DFT results

Within PBE0-D3(BJ)/SMD//B3LYP-D4, the aqueous cleavage of the Si-N bond of Si(NH2)3-N(CH3)2 (a cluster model of SiCN) by OH⁻ (3 further explicit waters, etchant at 1 mol/L, associative path) (remark: this method missed its lab check; in ωB97M-V/SMD it lies below a neighboring minimum, so is no barrier from that side) is found to have a G(TS2) − G(separated reactants) for H transfer at 25 °C of 39.0 kJ mol⁻¹.